{"compound": "beta-Si3N4", "space_group": "P63/m", "system": "S substituting for N (site 1 of 2), 1 in 24", "method": "BLYP+D3(BJ)", "net spin moment of the cell [μB]": 1, "largest spin moment on one atom [μB]": 0.154}
{"compound": "WP (11-20) surface", "space_group": "No. 187", "system": "film thickness 9.6 Å", "method": "PW91", "density of states within about 0.2 eV of the Fermi level [states/eV per atom]": 0.720}